bare Co(0001), ordered monolayer of the amine C6H7N (R-NH2 → RNH2*, R = phenyl), 3.81 molecules per nm², 2 per cell | r²SCAN+rVV10 on rev-vdW-DF2 geometries (remark: not checked against measurements; uncertain by about 0.2 μB) | change in slab spin moment due to the molecular overlayer (ferromagnetic state): -0.1 μB per molecule